Calculated properties

Within r2SCAN, As on Si's site next to O on C's site in 4H-SiC (P63mc) (in its lowest form at each charge) (remark: not checked against measurements) is found to have a trace of the relaxation volume tensor for q = +2, E_F at the VBM of 3.6 Å³, a relaxation volume of the defect with charge +2, electron chemical potential at the CBM of 4.3 Å³, a sensitivity of the defect formation energy to biaxial tensile strain in the (001) plane, charge state +2, electron chemical potential at the VBM of -209 meV/%, a lowest slope of formation energy vs. tensile strain among defect orientations, uniaxial stress along [100], charge +2, Fermi level at the valence band maximum of -122 meV/% and a max. dE_f/dε over orientations (uniaxial stress ∥ [100], tensile ε > 0, q = +2, E_F = E_VBM) of -8 meV/%.
Within r²SCAN ΔSCF on r²SCAN+rVV10 geometries, an N atom (in C2H7InNO; bonded to 2 C and In, and to Ga of the surface) of the adsorbed product of the step O-In(NMe2)2* + H2O → O-In(NMe2)(OH)* + HNMe2 (earlier: In(NMe2)3 monomer binds at O-H and loses NMe2 as HNMe2) on amorphous InGaZnO4 with 6.9 OH per nm² (coverage 0.86 per nm²) (remark: not checked against measurements; one small patch, and a learned potential made the glass; the surface is metastable, as it has a lower form; the product may have lower forms) is found to have a core-level N 1s binding-energy shift (relative to N bonded to 2 C and In in gaseous In(NMe2)3) of 0.55 eV, an initial-state part of the N 1s shift (relative to N bonded to 2 C and In in gaseous In(NMe2)3) of 1.42 eV and a final-state (screening) part of the N 1s shift (relative to N bonded to 2 C and In in gaseous In(NMe2)3) of -0.87 eV.
One CO2 molecule in borophosphosilicate glass with three B and two P to 14 Si (modelled as Si28B6P4O75) (at one cell's bottleneck, in a ring of 5 Si, 3 B, 1 P and 9 O atoms, centred 1.69 Å from the nearest atom of the undisturbed glass, closest contact C to O 2.37 Å, at the transition state) was studied in r²SCAN+rVV10 (remark: the glass is a bond-switching model), where its sum of the net Bader charges of the molecule's atoms equals -0.06 e, its r_max (longest bond in the molecule) equals 1.172 Å, its maximum displacement magnitude among the glass matrix atoms equals 0.84 Å and its glass deformation energy E_def equals 0.90 eV.
The reaction Zr-O-H* + HfCl4 → Zr-O-HfCl3* + HCl (next cycle's ligand exchange; following O-H* + ZrCl4 → O-ZrCl3* + HCl and then O-ZrCl3* + H2O → O-ZrCl2(OH)* + HCl and then O-ZrCl2(OH)* + H2O → O-ZrCl(OH)2* + HCl and then O-ZrCl(OH)2* + H2O → O-Zr(OH)3* + HCl; the grafted Zr is bonded to one O and one OH of the surface) on α-cristobalite SiO2(101) with 4.9 single silanols per nm² (1.63 nm² cell) was studied in transition-state theory on HSE06-D3(BJ)//r²SCAN+rVV10 (remark: r2SCAN+rVV10 missed its lab check on barriers; a lower path may exist; the products lie above the transition state), where its log10 k (s⁻¹) for barrier crossing from the adsorbed state, 100 °C equals -3.2, its log10 k (s⁻¹) for barrier crossing from the adsorbed state, 200 °C equals 0.2, its log10 k (s⁻¹) for barrier crossing from the adsorbed state, 300 °C equals 2.4 and its log10 k (s⁻¹) for barrier crossing from the adsorbed state, 400 °C equals 4.0.
the K–As pair (neutral atoms, isolated) (lowest-energy electronic solution found, vs. two non-interacting atoms) was studied in scalar-relativistic CCSD(T) (remark: not checked against measurements), where its interaction energy at a separation of 2.6 Å equals -0.472 eV.
the He–F pair (neutral atoms, isolated) (lowest electronic state located, positive if the negative end points away from F) was studied in scalar-relativistic r²SCAN, where its electric dipole moment μ(r = 0.6 Å) equals 2.83 D, its electric dipole moment μ(r = 0.7 Å) equals 2.31 D, its electric dipole moment μ(r = 0.8 Å) equals 1.05 D, its electric dipole moment μ(r = 0.9 Å) equals -0.18 D, its electric dipole moment μ(r = 1 Å) equals -0.69 D and its electric dipole moment μ(r = 1.1 Å) equals -0.80 D.
Nb adatom on free-standing h-BN monolayer containing a four-atom nanopore (one N and its three nearest neighbours) with one H attached to each of its 6 rim atoms was studied in HSE06+rVV10 on r²SCAN+rVV10 geometries (remark: the same calculation in r2SCAN+rVV10 missed its lab check; a lower state that displaces an atom of the sheet isn't counted), where its binding energy at the most stable site, relative to the free atom (positive = bound) equals 0.93 eV and its energy of the most strongly bound site measured from the adatom state on the pristine sheet equals -0.01 eV.
Within harmonic transition-state theory on RPBE//rev-vdW-DF2, the reaction RuF4* → RuF3* + F* on Al-terminated RuAl(100) precovered with 11.2 F per nm² (A = 1.07 nm²) (remark: the surface itself rearranges; the layer rearranges into a higher form than its reference, and a lower one may exist) is found to have a log10 of the forward rate constant in s⁻¹ at 200 °C of 5.3, a log10 of the forward rate constant in s⁻¹ at 300 °C of 6.8, a log10 of the forward rate constant in s⁻¹ at 400 °C of 7.8 and a log10 of the reverse rate constant in s⁻¹ at 300 °C, per site at unit coverages of 6.4.